First-principles data

Crystal  System  Theory  Remark  Isotropic ¹¹⁵In hyperfine coupling [MHz]  Principal ¹¹⁵In hyperfine value (smallest in size) [MHz]  Principal ¹¹⁵In hyperfine value (middle in size) [MHz]  Principal ¹¹⁵In hyperfine value (largest in size) [MHz]
low-density a-InGaZnO4 (ρ = 5.53 g/cm³)  In atom (neighbours O at 2.05, 2.09, 2.13, 2.16 and 2.26 Å; nearest metal Ga at 3.25 Å; 4.47 Å from the defect) at an O vacancy (charge +1; the missing O was bonded to 2 In and 1 Ga; nearest metals Ga at 1.9 Å, In at 1.9 Å, In at 2.5 Å, Zn at 3.2 Å and In at 3.5 Å)  LAK on r²SCAN geometries  not checked against measurements; a learned potential made the glass; the isotropic part lacks core polarization; this form is never the stable one in HSE06  69.0  65.7  66.0  75.3